First-principles data

PET-OMAD, anharmonic (SCPH), on a structure that the potential relaxed and DFT didn't predicts that cubic antiperovskite Ca3NSb (temperature: 300) has an anharmonicity measure σ^A at room temperature without zero-point motion (SCPH, machine-learned potential) of 0.19.